Simulation summary

According to AM05, the (100) facet of ordered Hf₀.₅Zr₀.₅O₂ in Cmmm, #65 (d_slab = 13.7 Å) (remark: doubtful: it includes the strain energy of another functional's geometry) has a surface energy of 1.0 J/m2.
According to DFT-PBEsol, the (100) facet of HfWTe₈ in P422, #89 (d_slab = 19.4 Å) has a surface energy of 0.2 J/m2.
According to DFT-PBE, the (11-20) surface of PtNiCuAl2 in P3m1 (4.1 Å film) (remark: doubtful: it includes the strain energy of another functional's geometry) has a surface energy of 1.6 J/m2.
According to DFT (LDA), the (10-10) surface of delta-AuSn in P63/mmc (15.0 Å film) (remark: doubtful: it includes the strain energy of another functional's geometry) has a surface energy of 0.9 J/m2.
According to PET-OMAD-S (machine-learned potential), the (112̄0) facet of Hg₃SeTe₂ in P3m1, #156 (d_slab = 4.5 Å) has a surface energy of 0.1 J/m2.
At the LAK level, the (112̄0) facet of ordered Cd₀.₅Mg₀.₅S₀.₅Se₀.₅ in R3m, #160 (d_slab = 8.4 Å) (remark: doubtful: it includes the strain energy of another functional's geometry) shows a surface energy of 0.5 J/m2.
According to PET-OMAD-S (machine-learned potential), the (010) facet of ordered BiSbS₁.₅Te₁.₅ in Cm, #8 (d_slab = 8.3 Å) has a surface energy of 0.3 J/m2.
At the DFT-PBE level, the (101̄0) facet of TiNbC₂ in R3̄m, #166 (d_slab = 4.5 Å) (remark: doubtful: it includes the strain energy of another functional's geometry) shows a surface energy of 3.9 J/m2.